Computed values

formula, system, theory, remark, result
oxygen vacancy near the a-SiO2/a-InGaZnO4 interface, "5.9 Å into the amorphous SiO2 from interface 2, total charge 0, reaction: Si-Si + H2O → Si-OH + H-Si", r²SCAN, one path at one site in one model; not checked against measurements, "activation barrier in the forward direction 1.87 eV; barrier height for the reverse reaction 1.85 eV; energy difference between final and initial states, E_f − Ei 0.02 eV"
an N vacancy near the interface of Al2O3 on Al0.25Ga0.75N(0001), "1.5 Å into the Al0.25Ga0.75N from interface 1, the Ga face, (0001), of Al0.25Ga0.75N against Al2O3, total charge +1, reaction: the N vacancy + H2 → 2 H on its cations", HSE06, one path at one site in one model; the H2 is bound to the site; the start is hardly a minimum; not checked against measurements, "activation barrier in the forward direction 0.03 eV; energy difference between final and initial states, E_f − Ei -1.74 eV"
"near-interface trivalent silicon (two N back bonds, one O back bond), Si2N2O on Si(001)", "3.4 Å into the amorphous Si2N2O from interface 2, total charge +1, reaction: Si-H + H on an anion → bare Si + H2", r²SCAN, one path at one site in one model; the bonds that change differ from those named; the reactants have a lower arrangement; not checked against measurements, "activation barrier in the forward direction 0.40 eV; energy difference between final and initial states, E_f − Ei -0.33 eV"
a Ge dangling bond (backed by three Ge) near the interface of GeO2 on Ge(001), "1.5 Å into the Ge from interface 2, total charge +1, reaction: Ge-H + H in a bond of the channel → bare Ge + H2", HISS, "one path at one site in one model; an end point may not be fully relaxed; more than one step, with one saddle converged; not checked against measurements", activation barrier in the forward direction 1.02 eV
an N dangling bond (backed by two Si) near the interface of Si3N4 on the polar faces of GaN, "3.3 Å into the amorphous Si3N4 from interface 2, the N face, (000-1), of GaN against Si3N4, total charge 0, reaction: N• + H2 → N-H + H", LC-ωPBE, "one path at one site in one model; the released atom ends up bonded, not free; more than one step, with one saddle converged; not checked against measurements", activation barrier in the forward direction 0.58 eV
a Si dangling bond (backed by two Si and one O) near the interface of Al2O3 on Si(001), "0.6 Å into the Si from interface 1, the upper (001) face of Si against Al2O3, total charge 0, reaction: Si-H + HF → Si-F + H2", HISS, one path at one site in one model; not checked against measurements, "activation barrier in the forward direction 1.85 eV; barrier height for the reverse reaction 1.57 eV; energy difference between final and initial states, E_f − Ei 0.28 eV"
regular Si–O bond near the interface between amorphous SiO2 and amorphous La2O3 on top of it, "2.7 Å into the amorphous SiO2 from interface 1, total charge 0, reaction: Si-O + H2 → Si-H + H-O", RPBE, one path at one site in one model; may include a change elsewhere in the stack; not checked against measurements, "activation barrier in the forward direction 1.76 eV; barrier height for the reverse reaction 1.71 eV; energy difference between final and initial states, E_f − Ei 0.05 eV"
SiO2 layer on Si0.75Ge0.25(001) strained to match silicon in-plane, "Si dangling bond (backed by two Si and one Ge, a model of the Pb1 centre) near the interface, 1.0 Å into the Si0.75Ge0.25 from interface 1, total charge +1, reaction: Si-H + H in a bond of the channel → bare Si + H2", r²SCAN, one path at one site in one model; an end point may not be fully relaxed; the reactants have a lower arrangement; the same calculation in HSE06 missed its lab check, "activation barrier in the forward direction 0.69 eV; energy difference between final and initial states, E_f − Ei 0.16 eV"
a Si dangling bond (backed by three N) near the interface of Si3N4 on the polar faces of Al0.25Ga0.75N, "5.1 Å into the amorphous Si3N4 from interface 2, the N face, (000-1), of Al0.25Ga0.75N against Si3N4, total charge 0, reaction: Si• + HF → Si-F + H", LC-ωPBE, "one path at one site in one model; the start was held apart, and is no minimum; a higher saddle may be missing; more than one step, with one saddle converged; the path dips below its start; not checked against measurements", activation barrier in the forward direction 0.43 eV
V_O near the Al2O3/GaN(0001) interface, "2.7 Å into the amorphous Al2O3 from interface 1, the Ga face, (0001), of GaN against Al2O3, total charge +1, reaction: H in the O vacancy → the vacancy + H on a nearby anion", HSE06, one path at one site in one model; not checked against measurements, "activation barrier in the forward direction 2.10 eV; barrier height for the reverse reaction 0.64 eV; energy difference between final and initial states, E_f − Ei 1.47 eV"
a Ge dangling bond (backed by two Ge and one O) near the interface of Al2O3 on Ge(001), "0.9 Å into the Ge from interface 1, the upper (001) face of Ge against Al2O3, total charge +1, reaction: Ge-H + H on an anion → bare Ge + H2", r²SCAN, one path at one site in one model; not checked against measurements, activation barrier in the forward direction 1.66 eV
a Si dangling bond (backed by two O and one Si) near the interface of SiO2 on Si(110), "1.4 Å into the amorphous SiO2 from interface 1, total charge 0, reaction: Si-H → bare Si + H on a nearby anion", HSE06, one path at one site in one model; this method missed its lab check, "activation barrier in the forward direction 3.44 eV; barrier height for the reverse reaction 0.93 eV; energy difference between final and initial states, E_f − Ei 2.51 eV"
silicon dangling bond back-bonded to three carbon atoms near the interface of Al2O3 with the (0001) face of 4H-SiC, "0.8 Å into the 4H-SiC from interface 1, the Si face, (0001), of 4H-SiC against Al2O3, total charge 0, reaction: Si• + HF → Si-F + H", HSE06, one path at one site in one model; a route with other bond changes is lower; not checked against measurements, activation barrier in the forward direction 1.03 eV; barrier height for the reverse reaction 0.81 eV
host O atom near the interface of a-Al2O3 on a-InGa3Zn2O8, "2.8 Å into the amorphous InGa3Zn2O8 from interface 2, total charge +1, reaction: O-H → H on another O, sought towards the channel's middle", r²SCAN, one path at one site in one model; not checked against measurements, activation barrier in the forward direction 0.37 eV
regular Si–Si bond near the Si(001)/Si4O5N2 interface, "1.0 Å into the Si from interface 1, total charge +1, reaction: among the atoms of Si-H-Si, a step that breaks Si-H and Si-H and forms Si-Si and O-H", r²SCAN, one path at one site in one model; a more direct path may be much lower; not checked against measurements, activation barrier in the forward direction 1.96 eV
regular Ga-O bond near the interface of amorphous SiO2 on β-Ga2O3(010), "1.5 Å into the β-Ga2O3 from interface 1, total charge 0, reaction: Ga-O + H2 → Ga-H + H-O", HISS, one path at one site in one model; not checked against measurements, "activation barrier in the forward direction 1.34 eV; barrier height for the reverse reaction 0.67 eV; energy difference between final and initial states, E_f − Ei 0.67 eV"
"Si DB with three C nearest neighbours near the interface of SiO2/4H-SiC, polar faces", "0.8 Å into the 4H-SiC from interface 1, the Si face, (0001), of 4H-SiC against SiO2, total charge 0, reaction: Si-H → bare Si + H in a nearby bond", r²SCAN, one path at one site in one model; the bonds that change differ from those named; the reactants have a lower arrangement; a lower spin state wasn't relaxed; the same calculation in HSE06 missed its lab check, activation barrier in the forward direction 3.90 eV
an O vacancy near the interface of amorphous ZrO2 on amorphous SiO2, "2.0 Å into the amorphous ZrO2 from interface 1, total charge +1, reaction: H in the O vacancy → the vacancy + H on a nearby anion", HISS, one path at one site in one model; not checked against measurements, activation barrier in the forward direction 3.01 eV
regular Ga–O bond near the interface between amorphous InGa3Zn2O8 and amorphous HfO2 on top of it, "2.2 Å into the amorphous InGa3Zn2O8 from interface 1, total charge 0, reaction: Ga-O + NH3 → Ga-NH2 + H-O", HISS, "one path at one site in one model; an end point may not be fully relaxed; more than one step, with one saddle converged; not checked against measurements", activation barrier in the forward direction 1.21 eV
"threefold-coordinated Si atom with one dangling bond and three Si neighbours, near the interface between HfSiO4 and Si(001)", "0.6 Å into the Si from interface 1, the upper (001) face of Si against HfSiO4, total charge 0, reaction: Si• + HF → Si-F + H", r2SCAN+rVV10, "one path at one site in one model; the released atom ends up bonded, not free; more than one step, with one saddle converged; not checked against measurements", activation barrier in the forward direction 1.28 eV; barrier height for the reverse reaction 0.51 eV
silicon dangling bond back-bonded to one oxygen and two germanium atoms near the interface of HfO2/SiO2 on Si0.75Ge0.25(001) biaxially strained to match silicon, "0.4 Å into the Si0.75Ge0.25 from interface 4, the lower (001) face of Si0.75Ge0.25 against SiO2, total charge 0, reaction: Si• + H2O → Si-OH + H", LC-ωPBE, "one path at one site in one model; the molecule starts bonded to another atom; the released atom ends up bonded, not free; more than one step, with one saddle converged; not checked against measurements", activation barrier in the forward direction 1.92 eV
single O vacancy in the near-interface region of an amorphous Al2O3/(-201)-oriented β-Ga2O3 structure, "1.1 Å into the β-Ga2O3 from interface 1, total charge +2, reaction: H in the O vacancy + H on a nearby anion → the vacancy + H2", r²SCAN, one path at one site in one model; the reactants have a lower arrangement; not checked against measurements, "activation barrier in the forward direction 0.40 eV; energy difference between final and initial states, E_f − Ei 0.18 eV"
"threefold-coordinated As with a dangling bond, bonded to one As, one Ga and one In, near the interface of Al2O3 on the As-terminated In0.5Ga0.5As(001) surface", "1.4 Å into the In0.5Ga0.5As from interface 2, the lower As-terminated (001) face of In0.5Ga0.5As against Al2O3, total charge 0, reaction: among the atoms of As• + HF, a step that breaks As-H and forms As-H", LC-ωPBE, "one path at one site in one model; a more direct path may be much lower; the dangling bond's spin starts on another atom; more than one step, with one saddle converged; not checked against measurements", activation barrier in the forward direction 2.92 eV
oxygen vacancy near the a-Al2O3/a-In3GaZn2O8 interface, "2.1 Å into the amorphous Al2O3 from interface 2, total charge +1, reaction: H in the O vacancy → the vacancy + H on a nearby anion", HISS, one path at one site in one model; not checked against measurements, activation barrier in the forward direction 3.11 eV
dangling bond of N3≡Ga• type near the SiO2 interface with both polar faces of GaN, "0.7 Å into the GaN from interface 1, the Ga face, (0001), of GaN against SiO2, total charge 0, reaction: Ga• + H2O → Ga-OH + H", HISS, "one path at one site in one model; the dangling bond's spin starts on another atom; the released atom ends up bonded, not free; more than one step, with one saddle converged; not checked against measurements", activation barrier in the forward direction 2.02 eV
regular O atom near the interface of amorphous Al2O3 on bixbyite In2O3(001), "3.0 Å into the amorphous Al2O3 from interface 1, total charge +1, reaction: O-H → H on another O, sought towards the channel's middle", HSE06, one path at one site in one model; not checked against measurements, "activation barrier in the forward direction 0.27 eV; barrier height for the reverse reaction 0.61 eV; energy difference between final and initial states, E_f − Ei -0.33 eV"
oxygen vacancy near the a-Al2O3/a-SiO2 interface, "1.2 Å into the amorphous Al2O3 from interface 1, total charge 0, reaction: the O vacancy + H2 → 2 H on its cations", r2SCAN+rVV10, one path at one site in one model; not checked against measurements, "activation barrier in the forward direction 0.25 eV; barrier height for the reverse reaction 2.68 eV; energy difference between final and initial states, E_f − Ei -2.44 eV"
oxygen vacancy near the a-HfO2/a-SiO2 interface, "5.5 Å into the amorphous HfO2 from interface 1, total charge +1, reaction: H in the O vacancy → the vacancy + H on a nearby anion", r²SCAN, one path at one site in one model; not checked against measurements, activation barrier in the forward direction 2.85 eV
V_O near the orthorhombic Hf0.5Zr0.5O2(100)/amorphous SiO2 interface, "5.0 Å into the amorphous SiO2 from interface 1, total charge 0, reaction: Si-Si + a free H atom → Si• + H-Si, or a bridge of H", r2SCAN+rVV10, one path at one site in one model; may include a change elsewhere in the stack; the start is hardly a minimum; not checked against measurements, "activation barrier in the forward direction 0.00 eV; energy difference between final and initial states, E_f − Ei -1.53 eV"
regular Si-N bond near the interface of Si3N4 on Si(001), "0.5 Å into the Si from interface 1, total charge 0, reaction: Si-N + H2 → Si-H + H-N", HSE06, one path at one site in one model; not checked against measurements, "activation barrier in the forward direction 1.45 eV; barrier height for the reverse reaction 1.62 eV; energy difference between final and initial states, E_f − Ei -0.17 eV"
near-interfacial O vacancy in the Al2O3/GaAs(001) heterostructure (As-terminated substrate), "1.8 Å into the amorphous Al2O3 from interface 1, the upper As-terminated (001) face of GaAs against Al2O3, total charge +1, reaction: H in the O vacancy → the vacancy + H on a nearby anion", HSE06, one path at one site in one model; not checked against measurements, "activation barrier in the forward direction 1.98 eV; barrier height for the reverse reaction 0.97 eV; energy difference between final and initial states, E_f − Ei 1.02 eV"
regular Al–O bond near the interface between amorphous InGaZn4O7 and amorphous Al2O3 on top of it, "0.9 Å into the amorphous Al2O3 from interface 1, total charge 0, reaction: Al-O + H2 → Al-H + H-O", HSE06, one path at one site in one model; the reactants have a lower arrangement; not checked against measurements, "activation barrier in the forward direction 0.88 eV; energy difference between final and initial states, E_f − Ei 0.43 eV"